We ran PET-MAD-S 1.6 (machine-learned potential) on Pb2HfNbO6 (space group R3m) (under 9 GPa) and found that its enthalpy relative to the P4/mmm structure is 10.48 meV/atom.
When ordered Sc0.5Al0.5N (space group I4_1/amd) (under 9 GPa) is calculated with LDA (remark: doubtful: it includes the strain energy of another functional's geometry), the enthalpy relative to the P4/mmm structure is -57.02 meV/atom.